Simulation summary

At the HSE12s+SOC level, Co5Ga4Al in P4/mmm, tetragonal (ε_[110] = +0.75%, uniaxial) shows a calculated energy gap of 0.00 eV.
According to DD-r²SCANH, C6H6N4O2 in P-1 (at 4 GPa) has a calculated energy gap of 5.28 eV.
According to HSE06 hybrid DFT, Mg2SnSiAs4 in I-4, tetragonal (-2% equibiaxial strain in (100)) has a calculated energy gap of 1.98 eV.
At the mBEEF level, ZrTiTe4 in P2/m (+2.4% biaxial strain in the (100) plane) shows a calculated energy gap of 0.00 eV.
According to HSE06 hybrid DFT, PdAuAl2 in P4/mmm, tetragonal has a calculated energy gap of 0.00 eV.
At the SCAN0 level, C10H8N6 in P21/c, monoclinic (shear strain of +1.12% between the [100] and [010] directions) shows a calculated energy gap of 4.86 eV.
At the rev-vdW-DF2 level, HfZrTiS3Se3 in Cm, monoclinic (remark: doubtful: the gap is so narrow that the bands may be crossed or inverted) shows a calculated energy gap of 0.07 eV.
According to N12, SrMg4Ag5 in P4/mmm, tetragonal has a calculated energy gap of 0.00 eV.
At the HSE06 hybrid DFT level, BaGa2B2O7 in Cmcm (-3% biaxial strain in the (001) plane) shows a calculated energy gap of 6.02 eV.
At the revTPSS level, NaLaTi2O6 in P4/mmm, tetragonal (ε_[110] = -1.6%, uniaxial) shows a calculated energy gap of 2.10 eV.
According to HSE06 hybrid DFT, V4ZrS10 in P-3m1, trigonal has a calculated energy gap of 0.00 eV.
According to HSE06 hybrid DFT, Al4NPAs2 in P3m1, trigonal (lattice fixed to that of Ga4NPAs2) has a calculated energy gap of 0.44 eV.